First-principles data

SOGGA predicts that monoclinic O$_{7}$P$_{2}$V in #4 has a largest single-site spin moment (m$_{max}$) of 0.989 Bohr magnetons. r2SCAN meta-GGA predicts that weberite-type CrF$_{7}$Na$_{2}$Ni has a largest single-site spin moment (m$_{max}$) of 2.410 Bohr magnetons. HISS gives SmOF in R-3m a largest single-site spin moment (m$_{max}$) of 4.921 Bohr magnetons. r2SCAN meta-GGA predicts that tetragonal Bi$_{2}$MnS$_{4}$ in #141 has a largest single-site spin moment (m$_{max}$) of 4.349 Bohr magnetons. HSE06 hybrid DFT gives a Se-on-Cl substitution (Se$_{Cl}$) in rhombohedral Cl$_{6}$LaRb$_{3}$ in #148 (1 in 18) (remark: doubtful) a largest single-site spin moment (m$_{max}$) of 0.755 Bohr magnetons. r2SCAN meta-GGA gives a neutral Cl interstitial (Cl$_{i}$) in double perovskite cesium sodium lanthanum chloride (30-atom cell) (remark: doubtful: the cell's symmetry or starting geometry may have kept it from a lower structure) a largest single-site spin moment (m$_{max}$) of 0.415 Bohr magnetons. rMS-RPBEl gives PuOF in P4/nmm a largest single-site spin moment (m$_{max}$) of 5.017 Bohr magnetons. OFR2 predicts that a P-on-O substitution (P$_{O}$) (5-fold site) in monoclinic trilithium tantalate in #13 (1 in 16) has a largest single-site spin moment (m$_{max}$) of 0.321 Bohr magnetons.